Computed values

methylated amorphous SiO2 (a model of SiOCH), with 2.8 Si-CH3 and 1.4 OH per nm², carrying the product of O-H* + Mo(cht)(CO)3 → O-Mo(CO)3(cht·H)*, reaction Mo(CO)3(cht·H)* + H2 → MoH(CO)3(cht·H)* + H* (with that H on an atom that held the fragment), lateral cell area: 1.45 nm²; r2SCAN+rVV10 (remark: one patch of a glass that a learned potential made; the precursor's own reaction is doubtful; the slab may have a lower form); Bader charge of the reacting O atom at the transition state: -1.48 e; Bader charge of the reacting Mo atom at the transition state: 1.50 e
non-crystalline Al₂O₃ with 7.2 surface OH groups per square nanometer, inhibitor layer of (3-aminopropyl)triethoxysilane (bound by APTES + H* → SiC7H18NO2* + C2H6O), lateral cell area: 1.11 nm²; rev-vdW-DF2//r2SCAN+rVV10 (remark: r2SCAN+rVV10 missed its lab check on layers' densities and losses; one more molecule would fit; one patch of a glass that a learned potential made; the slab has a lower form); saturation coverage (until sites run out or further molecules gain over 0.9 eV less than the first): 0.9 molecules per nm²
W(110), with half a layer of O in threefold hollows (2×1), reaction MoCl5 → MoCl4* + Cl* at a full inhibitor layer of (dimethylamino)trimethylsilane (bound by SiMe3(NMe2) → SiC3H9* + C2H6N*; 1.2 per nm²), 1.70 nm² cell; r2SCAN+rVV10; Bader charge of the reacting W atom at the transition state: 0.68 e; Bader charge of the reacting O atom at the transition state: -1.23 e; Bader charge of the reacting Mo atom at the transition state: 1.66 e; Bader charge of the reacting Cl atom at the transition state: -0.62 e
a-MoO₃ surface (4.1 OH nm⁻²) representing the native oxide of molybdenum, reaction O-[C3H9Si]* + MoCl5 → O-MoCl4* + [C3H9Si]Cl at a full inhibitor layer of (dimethylamino)trimethylsilane (bound by SiMe3(NMe2) + H* → SiC3H9* + C2H7N; 2.7 per nm²), 1.46 nm² supercell, gas pressure 10 Pa; transition-state theory on optB88-vdW//r2SCAN+rVV10 (remark: not checked against measurements; an unconfirmed saddle; one patch of a glass that a learned potential made; with estimated vibrations); log10 of the rate constant of the reaction from the adsorbed state in s⁻¹ (400 °C): -7.6
clean Ru(0001), (cyclopentadienyl)tris(dimethylamido)hafnium adsorbed on a full inhibitor layer of butyltrihydroxysilane (bound by Si(nBu)(OH)3 → SiC4H11O3* + ½ H2; 5.1 per nm²), less one molecule per cell,, lateral cell area: 1.57 nm²; r2SCAN+rVV10 (remark: not checked against measurements; the reference layer relaxed to a lower form); molecular adsorption energy (negative if bound): -0.73 eV
bare Cu(110), reaction RuO4 → RuO3* + O*, 1.08 nm² cell; RPBE//r2SCAN+rVV10 (remark: not checked against measurements); reaction energy (from the separated reactants to the adsorbed products, with the surface annealed): -2.12 eV
amorphous Si3N4 with 4.3 NH2 and 4.3 NH per nm², carrying the product of N-H* + MoCp2H2 → N-MoH2(C5H5)* + CpH, reaction MoH2(C5H5)* + H2 → MoH3(C5H5)* + H* (with that H on an atom that held the fragment), 1.16 nm² supercell, gas pressure 10 Pa; transition-state theory on optB88-vdW//r2SCAN+rVV10 (remark: not checked against measurements; includes a rearrangement of the surface; its edge-sharing tetrahedra may be unusually reactive; one patch of a glass that a learned potential made; the slab has a lower form); Arrhenius activation energy of the reaction from the adsorbed state (250 °C): 0.79 eV; log10 of the rate constant of the reaction from the adsorbed state in s⁻¹ (250 °C): 5.6; log10 of the forward rate per site in s⁻¹, ignoring the reverse reaction (250 °C): -4.1
clean TiN (100) facet, reaction [C6H3N3]H* + RuO4 → [C6H3N3]ORuO2(OH)* at a full inhibitor layer of benzotriazole (bound by benzotriazole → C6H4N3* + ½ H2; 5.0 per nm²), less one molecule per cell,, 1.78 nm² supercell, gas pressure 10 Pa; transition-state theory on r2SCAN+rVV10 (remark: not checked against measurements; the adsorbed precursor is ionized, so this holds only at about one per cell; with estimated vibrations); log10 of the net rate per site in s⁻¹, ignoring competing reactions (250 °C): -3.9; log10 of the net rate per site in s⁻¹, ignoring competing reactions (350 °C): -3.4
Si(100)-(2×1), with one NH2 and one H on each dimer, and every NH2 on the same side of the row, reaction [C4H9S]* + Ru(tmm)(CO)3 → [C4H9S]Ru(tmm)(CO)2* + CO (Ru(tmm)(CO)3 = tricarbonyl(trimethylenemethane)ruthenium) at a full inhibitor layer of butanethiol (bound by BuSH + NH2* → C4H9S* + NH3; 3.4 per nm²), 1.18 nm² cell, gas at 10 Pa; transition-state theory on HSE06-D3(BJ)//r2SCAN+rVV10 (remark: not checked against measurements; a spectator ligand has slipped on or left its metal; an unconfirmed saddle; with estimated vibrations); Arrhenius activation energy of the reaction from the adsorbed state (250 °C): 2.17 eV; log10 of the rate constant of the reaction from the adsorbed state in s⁻¹ (250 °C): -7.2; log10 of the reverse rate constant in s⁻¹ (250 °C): 2.9; log10 of the reaction probability per collision (250 °C): -21.2
hydroxylated monoclinic HfO2(-111), with 2.3 terminal OH and 2.3 bridging OH per nm², reaction O-[C3H9Si]* + MoCl5 → O-MoCl4* + [C3H9Si]Cl at a full inhibitor layer of (dimethylamino)trimethylsilane (bound by SiMe3(NMe2) + H* → SiC3H9* + C2H7N; 3.1 per nm²), less one molecule per cell,, 1.31 nm² cell; r2SCAN+rVV10 (remark: other bonds change too; the reference layer relaxed to a lower form); reacting Si-Cl distance at the transition state: 2.35 Å; reacting Mo-O distance at the transition state: 1.80 Å; reacting Si-O distance at the transition state: 1.89 Å; reacting Mo-Cl distance at the transition state: 2.52 Å
amorphous WO3 with 4.1 OH per nm² (a model of tungsten's native oxide), carrying the product of O-H* + MoOF4 → O-MoOF3* + HF, H2 adsorbed, 1.46 nm² cell, gas at 10 Pa; transition-state theory on ωB97M-V//r2SCAN+rVV10 (remark: not checked against measurements; one patch of a glass that a learned potential made; the precursor's own reaction is doubtful); log10 of the equilibrium fractional coverage by the intact molecule, ignoring reactions (250 °C): -7.9
Mo(110), with half a layer of O in threefold hollows (2×1), tetrakis(ethylmethylamido)hafnium adsorbed, 1.12 nm² cell; r2SCAN+rVV10 (remark: crowded by its periodic images); shortest distance from the molecule's Hf to the surface's O: 2.18 Å; shortest distance from the molecule's Hf to the surface's Mo: 3.15 Å; shortest distance from the molecule's N to the surface's Mo: 2.34 Å; elongation of the molecule's most stretched Hf-N bond on adsorption: 16 %; net Bader charge of the adsorbed molecule: 0.27 e
hydroxylated monoclinic ZrO2(-111), with 4.5 bridging OH per nm², reaction [C2H5O]* + MoCl5 → Cl* + [C2H5O]MoCl4 at a full inhibitor layer of ethanol (bound by EtOH + OH* → C2H5O* + H2O; 4.5 per nm²), 1.33 nm² cell, gas at 10 Pa; transition-state theory on r2SCAN+rVV10 (remark: not checked against measurements; from a constrained structure, not a true saddle; in the adsorbed product the ligand only bridges to the surface; the top may be a constrained point on the way into the layer; with estimated vibrations); log10 of the net rate per site in s⁻¹, ignoring competing reactions (250 °C): 3.3; log10 of the net rate per site in s⁻¹, ignoring competing reactions (400 °C): 2.4; log10 of the net rate per site in s⁻¹, ignoring competing reactions (550 °C): 1.9
wurtzite-type CoO(0001) surface with a bridging OH coverage of 5.7 nm⁻² (model of the native oxide of Co), reaction O-H* + Hf(NMe2)4 → O-Hf(NMe2)3* + HNMe2 (Hf(NMe2)4 = tetrakis(dimethylamido)hafnium) at a full inhibitor layer of butylphosphonic acid (bound by BuPO3H2 → PC4H10O3* + H*; 2.8 per nm²), 1.40 nm² supercell, gas pressure 10 Pa; transition-state theory on r2SCAN+rVV10 (remark: not checked against measurements; a surface atom is drawn up, over an unknown barrier; an unconfirmed saddle; other bonds change too; the true top may be higher; with estimated vibrations); log10 of the prefactor of the reaction from the adsorbed state in s⁻¹ (250 °C): 9.9; log10 of the rate constant of the reaction from the adsorbed state in s⁻¹ (250 °C): 9.8
bare c-TaN(100) (distorted), MoO2Cl2 adsorbed on a full inhibitor layer of pyridine (bound by pyridine → C5H4N* + ½ H2; 5.2 per nm²), less one molecule per cell,, 1.54 nm² supercell, gas pressure 10 Pa; transition-state theory on rev-vdW-DF2//r2SCAN+rVV10 (remark: not checked against measurements; its electronic state is in doubt; the ideal slab's distortion is peculiar to this cell; with estimated vibrations); log10 of the equilibrium fractional coverage by the intact molecule, ignoring reactions (400 °C): 0.0
clean Co(0001), reaction MoCl5 → MoCl5* (between the inhibitors) at a full inhibitor layer of ethanol (bound by EtOH → C2H5O* + ½ H2; 5.4 per nm²), 1.47 nm² supercell, gas pressure 10 Pa; transition-state theory on optB88-vdW//r2SCAN+rVV10 (remark: not checked against measurements; from a constrained structure, not a true saddle; its electronic state is in doubt; the inhibitors move aside, over an unknown barrier; the top may be a constrained point on the way into the layer; with estimated vibrations); log10 of the reverse rate constant in s⁻¹ (400 °C): 12.2